Formula & Space group & Case & Theory & Remark & Result \\
\hline
the reaction MoF* → Mo* + F* on Mo(321) & - & - & r2SCAN+rVV10//rev-vdW-DF2 & this method puts whole depositions too far uphill & energy of reaction with all species adsorbed separately -0.30 eV \\
Pca2_1 HfO2 (001) slab in vacuum (6 cation layers) & - & polar axis c, with 4 H2O taken up on each face per 26 Å² cell, faces named by its polarization as cut & r2SCAN+rVV10 & not checked against measurements; the film left that phase as it relaxed, and what it became depends on the search & surface excess energy per unit area relative to the parent crystal and gaseous H2O at 0 K, averaged over both sides -1.038 J/m^2; energy above the monoclinic bulk (space group P21/c), with H2O referenced to the free molecule at 0 K -238.2 meV per cation \\
4H-SiC & #186 & W_i defect, 4H polytype, charge 0, atom: C with 4 Si at 1.87 to 2.02 Å and 1 W at 2.33 Å, 2.3 Å from the defect & PBEsol ΔSCF on r2SCAN geometries & such values missed their lab check & C 1s XPS chemical shift vs. the equivalent site in the defect-free crystal 0.46 eV; C 1s binding energy minus its site-averaged value in the defect-free lattice 0.49 eV \\
bare β-Si3N4(0001) & - & surface Si atom (bonded to 3 N, and to C of the adsorbate; 0.2 Å below the adsorbate-free surface's top heavy atom; Si-N 1.72 to 1.81 Å, Si-adsorbate C 1.86 Å) beside reacted SiMe3(NMe2) (split into C4H11NSi (on N and Si), H (on N) and CH3 (on Si)), coverage 0.67 per nm² & PBEsol ΔSCF on r2SCAN+rVV10 geometries & its lab check passed, but had no case like this; the surface is metastable, as it has a lower form; other products may be lower & BE(Si 2p3/2) relative to E_vac of the surface prior to adsorption (single-line experimental calibration) 107.02 eV; Si 2p3/2 chemical shift referenced to the substrate's own Si 2p3/2 line 0.30 eV \\